{"compound": "α-cristobalite SiO2(101) slab bearing 4.9 single silanols (≡Si-OH) per square nanometer of surface", "system": "band of the O-H stretch of weakly hydrogen-bonded OH bonded to Si (the higher in wavenumber of 2 such; 3 modes per cell) at the reacting site before the step O-H* + HfBr4 → O-HfBr3* + HBr, simulation cell of 1.6 nm²", "method": "DFT-PBEsol", "remark": "not checked against measurements", "IR intensity per cell with the field normal to the surface [km/mol]": 4.5}